First-principles data

With DFT-r2SCAN, we obtain for a Ga atom (bonded to 5 O at 1.92 to 1.98 Å) in non-crystalline InGaZnO4 formed by cooling at 270 kelvin per picosecond (pristine, quenched model 7) (remark: such values missed their lab check; a learned potential made the glass) a ⁷¹Ga quadrupole coupling C_Q (eQV_zz/h) of 13.2 MHz and a η (EFG) of 0.57.

Calculations on a Ga atom (neighbours O at 1.80, 1.81, 1.93 and 1.99 Å; nearest metal Zn at 2.96 Å; 2.63 Å from the defect) at interstitial H (charge +1; as a hydroxyl; nearest metals In at 2.6 Å, Ga at 2.6 Å, In at 2.7 Å, Ga at 2.7 Å and Ga at 3.0 Å) in amorphous In-Ga-Zn oxide (In:Ga:Zn = 2:2:1) with HSE06 on r²SCAN geometries (remark: such values missed their lab check; a learned potential made the glass) yield a ⁷¹Ga quadrupole coupling C_Q (eQV_zz/h) of -41.3 MHz and a η (EFG) of 0.30.

Calculations on a Ga atom (bonded to 5 O; 3.90 Å from the defect) at interstitial H (charge -1; as a hydroxyl; nearest metals Ga at 2.3 Å, Ga at 2.5 Å, Ga at 2.6 Å, Ga at 2.9 Å and Ga at 3.2 Å) in glassy Ga2O3 with LAK on r²SCAN geometries (remark: such values missed their lab check; a learned potential made the glass; metals trap two of the electrons, and in HSE06 such forms are almost never as stable as charge +1; includes a lasting rearrangement of the glass) yield a ⁷¹Ga quadrupole coupling C_Q (eQV_zz/h) of -13.8 MHz.

With DFT-r2SCAN, we obtain for a Ga atom (bonded to 5 O at 1.84 to 2.08 Å) in Ga-Zn-O in the amorphous phase (Ga:Zn at. ratio 5:1) (pristine, quenched model 2) (remark: such values missed their lab check; a learned potential made the glass) a ⁷¹Ga quadrupole coupling C_Q (eQV_zz/h) of -24.2 MHz and a η (EFG) of 0.26.

With LAK on r²SCAN geometries, we obtain for a Ga atom (bonded to 4 O; 3.71 Å from the defect) at interstitial H (charge -1; as a hydroxyl; nearest metals In at 2.6 Å, Ga at 2.6 Å, In at 2.6 Å, Ga at 2.9 Å and Ga at 3.3 Å) in amorphous In-Ga-Zn-O (In:Ga:Zn = 1:2:1) (remark: such values missed their lab check; a learned potential made the glass; metals trap two of the electrons, and in HSE06 such forms are almost never as stable as charge +1; includes a lasting rearrangement of the glass) a ⁷¹Ga quadrupole coupling C_Q (eQV_zz/h) of -16.5 MHz.

Calculations on a Ga atom (bonded to 4 O; 3.82 Å from the defect) at interstitial H (charge -1; as a hydroxyl; nearest metals Zn at 2.6 Å, In at 2.7 Å, In at 2.7 Å, Zn at 2.9 Å and In at 2.9 Å) in amorphous In-Ga-Zn-O (In:Ga:Zn = 2:1:2) with HSE06 on r²SCAN geometries (remark: such values missed their lab check; a learned potential made the glass; it may ionize in a larger cell; metals trap two of the electrons, and in HSE06 such forms are almost never as stable as charge +1) yield a ⁷¹Ga quadrupole coupling C_Q (eQV_zz/h) of -17.3 MHz.

Calculations on a Ga atom (bonded to 4 O; 3.00 Å from the defect) at interstitial H (charge +1; as a hydroxyl; nearest metals Ga at 2.4 Å, In at 2.7 Å, In at 2.7 Å, Ga at 3.0 Å and Zn at 3.3 Å) in amorphous In-Ga-Zn-O (In:Ga:Zn = 1:3:2) with LAK on r²SCAN geometries (remark: such values missed their lab check; a learned potential made the glass) yield a ⁷¹Ga quadrupole coupling C_Q (eQV_zz/h) of -7.3 MHz.

Calculations on a Ga atom (bonded to 5 O; 2.45 Å from the defect) at interstitial H (charge -1; as H on metal; nearest metals Ga at 1.6 Å, Ga at 2.5 Å, In at 2.7 Å, Ga at 2.9 Å and Ga at 3.4 Å) in amorphous In-Ga-Zn-O (In:Ga:Zn = 1:4:1) with DFT-r2SCAN (remark: such values missed their lab check; a learned potential made the glass; usually not the lowest form at this charge) yield a ⁷¹Ga quadrupole coupling C_Q (eQV_zz/h) of -19.3 MHz and a η (EFG) of 0.77.

Calculations on a Ga atom (bonded to 5 O; to 4 O without the defect; 3.70 Å from the defect) at an O vacancy (charge +2; the missing O was bonded to 2 In and 1 Ga; nearest metals In at 2.1 Å, In at 2.4 Å, Ga at 2.6 Å, Ga at 3.6 Å and In at 3.7 Å) in In-Ga-O in the amorphous phase (In:Ga at. ratio 1:1) with HSE06 on r²SCAN geometries (remark: such values missed their lab check; a learned potential made the glass; includes a lasting rearrangement of the glass) yield a ⁷¹Ga quadrupole coupling C_Q (eQV_zz/h) of 20.6 MHz.

With DFT-r2SCAN, we obtain for a Ga atom (bonded to 6 O; to 5 O without the defect; 3.55 Å from the defect) at an O vacancy (charge +2; the missing O was bonded to 1 In and 2 Ga; nearest metals In at 1.9 Å, Ga at 2.0 Å, Ga at 2.1 Å, In at 3.3 Å and In at 3.4 Å) in In-Ga-O in the amorphous phase (In:Ga at. ratio 1:2) (remark: such values missed their lab check; a learned potential made the glass; includes a lasting rearrangement of the glass) a ⁷¹Ga quadrupole coupling C_Q (eQV_zz/h) of -7.8 MHz and a η (EFG) of 0.62.